First-principles data

| crystal | case | theory | remark | result |
|---|---|---|---|---|
| hydroxylated (101) surface of α-cristobalite SiO2, 4.9 OH nm⁻², all single silanols | reaction O-SbCl2* + Te(SiMe3)2 → O-SbCl(Te(SiMe3))* + SiMe3Cl (ligand swap with a co-reactant; following O-H* + SbCl3 → O-SbCl2* + HCl; the grafted Sb is bonded to one O of the surface), cell cross-section 1.63 nm² parallel to the surface | ωB97M-V//r²SCAN+rVV10 | not checked against measurements | E_ads before reaction (negative = bound) -1.06 eV; reaction energy ΔE, separated reactants → separated products -0.42 eV; overall reaction energy at the best site found, separated reactants to separated products -0.80 eV; energy of reaction from isolated reactants to adsorbed products, before any product desorbs -1.21 eV; energy of desorption of the gaseous product 0.79 eV |
| otherwise H-covered Si(001)-2×1 | reaction Si(SiH3)4(g) → Si(SiH3)3* + SiH3* (dissociative adsorption) at neighbouring atoms of two dimers in one row (bare Si and bare Si), 2.36 nm² cell | RPBE//r²SCAN+rVV10 | not checked against measurements | E_ads before reaction (negative = bound) 0.47 eV; ΔE_rxn from the separated reactants to the product -1.40 eV |